According to HSE06+D3(BJ), ZnN₆ in P2₁/c, #14 has a computed direct gap E_g,dir of 5.334 eV.
At the PBEsol+DMFT level, Zr₂RhZn in Fm-3m, #225 shows a largest persistent d-electron local moment in the paramagnet of 0.109 Bohr magnetons, a highest instantaneous on-site magnetic moment of the d electrons of 1.248 Bohr magnetons and a quasiparticle mass enhancement of 1.044.
According to DFT-PBEsol, ordered In₀.₂Sc₀.₄Al₀.₄N in Imm2, #44 has a bulk elastic modulus of 163 GPa.
According to SevenNet-l3i5 (machine-learned potential), Ba2Zn2GePb in Amm2 has a V/N of 31.4 A^3/atom.